First-principles data

compound & space group & system & theory & remark & result \\
\hline
Nb3GaSi5 & C2 & (111) surface & r2SCAN meta-GGA & - & surface energy γ 2.1 J m⁻² \\
Li₂CuPO₄ & Pmn2₁, No. 31 & - & HSE06 hybrid DFT & - & calculated direct band gap 3.87 eV; mass density 3.52 g/cm^3; E_hull (compound itself excluded from the hull) 34 meV/atom \\
Ir₂Be₂Zn & P4/mbm, No. 127 & - & r2SCAN meta-GGA & - & mass density 13.77 g/cm^3; E_hull (compound itself excluded from the hull) 49 meV/atom; E_coh 5.14 eV/atom; electronic density of states at the Fermi level N(E_F) 0.24 per eV per atom \\
LiTiSiO4 & P4122 & (110) surface & r2SCAN meta-GGA & - & valence band maximum below the vacuum level 3.8 eV \\
(NH4)8TcO4(IO4)7 & P-4 & - & HSE06+D3 & - & net magnetization 0.0 Bohr magnetons per atom \\
K₂(NO₂)(NO₃) & P1̄, No. 2 & (101̄) face & r2SCAN meta-GGA & perhaps lowered by a distortion & surface energy γ 0.2 J m⁻² \\
BeAlGe₂AsTe & P3m1, No. 156 & - & G₀W₀@r²SCAN (with r²SCAN's spin-orbit coupling added) & - & calculated direct QP gap (G₀W₀+SOC) 1.55 eV; calculated G0W0+SOC direct–fundamental gap difference 0.05 eV \\
W2CrZn3Al6 & P21/m & - & r²SCAN+rVV10 & - & highest magnetic moment on any atom 2.49 μ_B; saturation magnetic polarisation J_s 0.00 T; magnitude of the spin polarisation P at the Fermi energy 0.00 %; energy by which FM order is favored over the best competing order -42 meV per magnetic atom \\